Simulation summary

monoclinic Mn₂CoGaN (C2/m, monoclinic); r²SCAN; elastic constant (C44): 75.8 GPa; elastic constant (C55): 62.5 GPa; elastic constant (C66): 88.5 GPa; elastic constant (C15): 3.4 GPa; elastic constant (C25): -4.1 GPa; elastic constant (C35): 16.1 GPa